First-principles data

r2SCAN+rVV10 shifted to the HSE06 gap gives Rb₄Zr₃Te₁₆ (space group C2/c, No. 15) a calculated E_onset − Eg of 0.10 eV, a threshold energy for direct absorption of 10 per micrometer of 1.93 eV, a linear absorption coefficient (direct transitions, 589 nm) of 19 per μm and an ideal solar cell efficiency for a 0.5 μm thick absorber with direct absorption only of 28.7 %. r2SCAN shifted to the HSE06 gap gives CuPuSnS₃ (space group P2₁/m, No. 11) a calculated E_onset − Eg of 0.11 eV, a threshold energy for direct absorption of 10 per micrometer of 2.15 eV, a linear absorption coefficient (direct transitions, 589 nm) of 8.2 per μm and an ideal solar cell efficiency for a 0.5 μm thick absorber with direct absorption only of 25.4 %.